{"formula": "TiSiC2", "sg": "P-4m2", "xc": "GGA-PBEsol", "reciprocal of the direction-averaged inverse hole effective mass [m_e]": 1.188, "G_Hill [GPa]": 56.98, "VRH Young's modulus [GPa]": 155.4, "C11 [GPa]": 358.7, "C12 [GPa]": 67.88}
{"formula": "RbInTe2", "sg": "I4/mcm", "xc": "GGA-PBEsol", "reciprocal of the direction-averaged inverse hole effective mass [m_e]": 0.677, "G_Hill [GPa]": 10.66, "VRH Young's modulus [GPa]": 26.69, "C11 [GPa]": 30.57, "C12 [GPa]": 10.58}